Crystal; Case; Method; Remark; Result
Kr–Tc pair (neutral atoms, isolated); lowest-lying state found, central collision (b = 0), energy in the centre-of-mass frame; scalar-relativistic Hartree-Fock; not checked against measurements; "minimum approach distance at an energy of 1 eV 2.716 Å; minimum approach distance at an energy of 3 eV 2.212 Å; minimum approach distance at an energy of 10 eV 1.811 Å; minimum approach distance at an energy of 30 eV 1.485 Å; minimum approach distance at an energy of 100 eV 1.166 Å; minimum approach distance at an energy of 300 eV 0.905 Å"
As–Ag pair (neutral atoms, isolated); lowest-lying state found, central collision (b = 0), energy in the centre-of-mass frame; scalar-relativistic ωB97M-V; not checked against measurements; "minimum approach distance at an energy of 1 eV 1.900 Å; minimum approach distance at an energy of 3 eV 1.792 Å; minimum approach distance at an energy of 10 eV 1.597 Å; minimum approach distance at an energy of 30 eV 1.374 Å; minimum approach distance at an energy of 100 eV 1.117 Å; minimum approach distance at an energy of 300 eV 0.887 Å"
H–Ni pair (neutral atoms, isolated); lowest-lying state found, central collision (b = 0), energy in the centre-of-mass frame; scalar-relativistic ωB97M-V; not checked against measurements; "minimum approach distance at an energy of 1 eV 0.978 Å; minimum approach distance at an energy of 3 eV 0.910 Å; minimum approach distance at an energy of 10 eV 0.771 Å; minimum approach distance at an energy of 30 eV 0.600 Å; minimum approach distance at an energy of 100 eV 0.4194 Å; minimum approach distance at an energy of 300 eV 0.2813 Å"
Y–W pair (neutral atoms, isolated); lowest-lying state found, central collision (b = 0), energy in the centre-of-mass frame; scalar-relativistic Hartree-Fock; not checked against measurements; "minimum approach distance at an energy of 300 eV 0.944 Å; minimum approach distance at an energy of 1000 eV 0.700 Å; minimum approach distance at an energy of 3000 eV 0.516 Å"
As–La pair (neutral atoms, isolated); lowest-lying state found, central collision (b = 0), energy in the centre-of-mass frame; scalar-relativistic MP2; not checked against measurements; "minimum approach distance at an energy of 1 eV 1.952 Å; minimum approach distance at an energy of 3 eV 1.878 Å; minimum approach distance at an energy of 10 eV 1.716 Å; minimum approach distance at an energy of 30 eV 1.493 Å; minimum approach distance at an energy of 100 eV 1.196 Å; minimum approach distance at an energy of 300 eV 0.924 Å"
an isolated pair of neutral Ni and Se atoms; lowest electronic state found, head-on collision, by centre-of-mass energy; scalar-relativistic LDA; not checked against measurements; "minimum approach distance at an energy of 1 eV 1.545 Å; minimum approach distance at an energy of 3 eV 1.496 Å; minimum approach distance at an energy of 10 eV 1.380 Å; minimum approach distance at an energy of 30 eV 1.211 Å; minimum approach distance at an energy of 100 eV 0.988 Å; minimum approach distance at an energy of 300 eV 0.788 Å"
an isolated pair of neutral Al and In atoms; lowest electronic state found, head-on collision, by centre-of-mass energy; scalar-relativistic MP2; not checked against measurements; "minimum approach distance at an energy of 1 eV 1.975 Å; minimum approach distance at an energy of 3 eV 1.833 Å; minimum approach distance at an energy of 10 eV 1.581 Å; minimum approach distance at an energy of 30 eV 1.299 Å; minimum approach distance at an energy of 100 eV 1.014 Å; minimum approach distance at an energy of 300 eV 0.780 Å"
Rb–Pt pair (neutral atoms, isolated); lowest-lying state found, central collision (b = 0), energy in the centre-of-mass frame; scalar-relativistic Hartree-Fock; not checked against measurements; "minimum approach distance at an energy of 300 eV 0.953 Å; minimum approach distance at an energy of 1000 eV 0.708 Å; minimum approach distance at an energy of 3000 eV 0.518 Å"
Cs–Hf pair (neutral atoms, isolated); lowest-lying state found, central collision (b = 0), energy in the centre-of-mass frame; scalar-relativistic CCSD(T); not checked against measurements; minimum approach distance at an energy of 300 eV 1.012 Å
Ne–Cu pair (neutral atoms, isolated); lowest-lying state found, central collision (b = 0), energy in the centre-of-mass frame; scalar-relativistic CCSD(T); not checked against measurements; "minimum approach distance at an energy of 1 eV 1.840 Å; minimum approach distance at an energy of 3 eV 1.548 Å; minimum approach distance at an energy of 10 eV 1.294 Å; minimum approach distance at an energy of 30 eV 1.074 Å; minimum approach distance at an energy of 100 eV 0.835 Å; minimum approach distance at an energy of 300 eV 0.610 Å"
Si–Co pair (neutral atoms, isolated); lowest-lying state found, central collision (b = 0), energy in the centre-of-mass frame; scalar-relativistic CCSD(T); not checked against measurements; "minimum approach distance at an energy of 1000 eV 0.4537 Å; minimum approach distance at an energy of 3000 eV 0.3005 Å"
Li–Bi pair (neutral atoms, isolated); lowest-lying state found, central collision (b = 0), energy in the centre-of-mass frame; scalar-relativistic CCSD(T); not checked against measurements; "minimum approach distance at an energy of 300 eV 0.573 Å; minimum approach distance at an energy of 1000 eV 0.3696 Å; minimum approach distance at an energy of 3000 eV 0.2299 Å"
Al–Pt pair (neutral atoms, isolated); lowest-lying state found, central collision (b = 0), energy in the centre-of-mass frame; scalar-relativistic Hartree-Fock; "not checked against measurements; lacks spin-orbit coupling, which matters here"; "minimum approach distance at an energy of 1 eV 1.776 Å; minimum approach distance at an energy of 3 eV 1.681 Å; minimum approach distance at an energy of 10 eV 1.507 Å; minimum approach distance at an energy of 30 eV 1.295 Å; minimum approach distance at an energy of 100 eV 1.037 Å"
Al–Sc pair (neutral atoms, isolated); lowest-lying state found, central collision (b = 0), energy in the centre-of-mass frame; scalar-relativistic PBE0; not checked against measurements; "minimum approach distance at an energy of 1000 eV 0.4264 Å; minimum approach distance at an energy of 3000 eV 0.2688 Å"
Ne–Xe pair (neutral atoms, isolated); lowest-lying state found, central collision (b = 0), energy in the centre-of-mass frame; scalar-relativistic r2SCAN; this method missed its lab check on noble gases' repulsion below 80 eV; "minimum approach distance at an energy of 1 eV 2.353 Å; minimum approach distance at an energy of 3 eV 2.034 Å; minimum approach distance at an energy of 10 eV 1.652 Å; minimum approach distance at an energy of 30 eV 1.296 Å; minimum approach distance at an energy of 100 eV 0.990 Å; minimum approach distance at an energy of 300 eV 0.753 Å"
an isolated pair of neutral Co and Nb atoms; lowest electronic state found, head-on collision, by centre-of-mass energy; scalar-relativistic MP2; "not checked against measurements; less sure, as one determinant describes the pair poorly; far from CCSD(T), as second order isn't enough"; "minimum approach distance at an energy of 1 eV 1.433 Å; minimum approach distance at an energy of 3 eV 1.401 Å; minimum approach distance at an energy of 10 eV 1.322 Å; minimum approach distance at an energy of 30 eV 1.191 Å"